DFT results

Cu2MgSiTe4 (I-42m) by PET-OMat-S (machine-learned potential) → mean atomic volume 28.4 A^3/atom